Computed values

[Hf(C2O4)(OH)(H2O)4]+ in water, pentagonal bipyramidal, singlet, ligand bound by 2 carboxyl O; ligand, in any protonation state: oxalate by B3LYP-D4/C-PCM with no outer waters => r(O–H) for the most positive H 0.972 Å, zero-point vibrational energy 357.9 kJ/mol, CN_Hf 7
aqueous [Co(C3H2O4)(OH)(H2O)3], octahedral, singlet, ligand bound by 2 carboxyl O; ligand, in any protonation state: malonate by B3LYP-D4/C-PCM with no outer waters => r(O–H) for the most positive H 0.973 Å, zero-point vibrational energy 384.2 kJ/mol, CN_Co 6
aqueous [Ta(C5H9NO2)(OH)5], octahedral, singlet, ligand bound by 1 carboxyl O, protonated at amine N; ligand, in any protonation state: L-prolinate by B3LYP-D4/C-PCM with no outer waters => r(O–H) for the most positive H 0.969 Å, zero-point vibrational energy 556.1 kJ/mol, CN_Ta 6
[TaO(C7H4O3)(OH)2(H2O)]⁻ dissolved in water, distorted octahedral, singlet, ligand bound by 1 carboxyl O and 1 phenolic O; ligand, in any protonation state: salicylate by B3LYP-D4/C-PCM with no outer waters => r(O–H) for the most positive H 0.971 Å, zero-point vibrational energy 393.8 kJ/mol, CN_Ta 6
[Ce(SO3)(H2O)7]+ in water, capped square antiprismatic, doublet, ligand bound by 2 O; ligand, in any protonation state: sulfite by B3LYP-D4/C-PCM with no outer waters => r(O–H) for the most positive H 0.970 Å, zero-point vibrational energy 464.7 kJ/mol, CN_Ce 9
[V(C6H4O2)(H2O)4]+ in water, octahedral, triplet, ligand bound by 2 phenolic O; ligand, in any protonation state: catecholate by B3LYP-D4/C-PCM with no outer waters => r(O–H) for the most positive H 0.972 Å, zero-point vibrational energy 487.9 kJ/mol, CN_V 6
[Ce(H2P2O7)(H2O)7]+ in water, capped square antiprismatic, doublet, ligand bound by 2 phosphoryl O, protonated at phosphoryl O ×2; ligand, in any protonation state: pyrophosphate by B3LYP-D4/C-PCM with no outer waters => r(O–H) for the most positive H 0.973 Å, zero-point vibrational energy 578.4 kJ/mol, CN_Ce 9